First-principles data

| crystal | system | method | remark | net magnetic moment (spin only) in charge state 0 [Bohr magnetons] | smallest N-N interatomic distance across the vacant site (charge state 0) [Å] | highest Hirshfeld atomic spin density, on N, q = 0 [Bohr magnetons] |
|---|---|---|---|---|---|---|
| a Ga vacancy near the interface of pseudomorphic Al0.25Ga0.75N on GaN(0001) | 3.6 Å into the GaN from interface 1, the Ga face, (0001), of GaN against Al0.25Ga0.75N, at a site bonded to 4 N | HSE06 hybrid DFT | one site in one model | 3 | 3.44 | 0.70 |